DFT results

HLa$_{2}$LiO$_{3}$ in Immm, (0 1 0) face, 5.6 Å thick film / MACE-MPA-0 (machine-learned potential) / surface energy 0.98 J m-2
AsMgRu in P-62m, (10-10) face, 17.3 Å thick film / r²SCAN+SOC / surface energy 1.46 J m-2
AgBaBiSe$_{3}$ in P2$_{1}$/m, (0 1 0) face, 6.4 Å thick film / HSE06 hybrid DFT / surface energy 0.51 J m-2
Mg5Rh6Bi in Cmmm, (010) surface, 13.2 Å film / PET-OMAD-S (machine-learned potential) / surface energy 1.71 J m-2
Al$_{2}$GeSnSr$_{3}$ in Imm2, (1 0 0) face, 8.7 Å thick film / r2SCAN meta-GGA / surface energy 0.87 J m-2
Heusler AlNi$_{2}$Ta, (1 1 0) face, 10.5 Å thick film / r2SCAN meta-GGA / surface energy 2.20 J m-2
Br$_{3}$CdTl in Pnma, (0 0 1) face, 15.2 Å thick film / SG4 (remark: doubtful: it includes the strain energy of another functional's geometry) / surface energy 0.05 J m-2
GaAlNAs in Pmn21, (100) surface, 8.7 Å film / r²SCAN+D4 / surface energy 0.82 J m-2